Calculated properties

low-density amorphous InGaZnO4 (4.75 g/cm³), Ga atom (bonded to 4 O; 3.53 Å from the defect) at an O vacancy (charge 0; the missing O was bonded to 2 In, 1 Ga and 1 Zn; nearest metals Ga at 2.0 Å, Zn at 2.5 Å, In at 2.6 Å, In at 2.9 Å and Zn at 3.3 Å) by r²SCAN (remark: such values missed their lab check; a learned potential made the glass) -> ⁷¹Ga quadrupole coupling constant (C_Q) 16.8 MHz, asymmetry parameter η of the electric field gradient tensor 0.40